First-principles data

compound; space group; functional; electron density of states mass [m_e]; effective density of conduction states at 300 K [per cm³]; distance to the next conduction band [eV]; hole mass [m_e]; hole density of states mass [m_e]; effective density of valence states at 300 K [per cm³]
FrCeCuS₃; Cmcm, orthorhombic; r2SCAN+rVV10; 16; 1.7e+21; 0.00; 2.0; 2.4; 9.4e+19
CaAcPS; R3m, rhombohedral; r2SCAN+rVV10; 0.95; 2.3e+19; 2.81; 1.1; 1.7; 5.6e+19
Tl₂ThTe₃; C2/m, monoclinic; r2SCAN+rVV10; 4.4; 2.3e+20; 0.00; 0.39; 0.38; 5.8e+18
CsRb₂Ga₃F₁₂; R3̄m, rhombohedral; r2SCAN; 0.55; 1e+19; 3.00; 12; 21; 2.3e+21